DFT results

Sn on Ga's site with added H near the interface of amorphous Al2O3 on amorphous InGa3Zn2O8 (6.3 Å into the amorphous InGa3Zn2O8 from interface 1) was studied in HSE06 (remark: one site in one model; includes a wider rearrangement of the stack; its depth differs with its charge; not checked against measurements), where its binding energy (positive if bound) relative to interstitial H 5.5 Å into the amorphous InGa<sub>3</sub>Zn<sub>2</sub>O<sub>8</sub>, Fermi level at the VBM of amorphous InGa<sub>3</sub>Zn<sub>2</sub>O<sub>8</sub> equals 0.07 eV, its binding energy (positive if bound) relative to interstitial H 5.5 Å into the amorphous InGa<sub>3</sub>Zn<sub>2</sub>O<sub>8</sub>, Fermi level at mid-gap of amorphous InGa<sub>3</sub>Zn<sub>2</sub>O<sub>8</sub> equals 0.07 eV and its binding energy versus interstitial H 5.5 Å into amorphous InGa<sub>3</sub>Zn<sub>2</sub>O<sub>8</sub>, positive if bound, n-type limit with E<sub>F</sub> at the a-InGa<sub>3</sub>Zn<sub>2</sub>O<sub>8</sub> CBM equals 0.07 eV.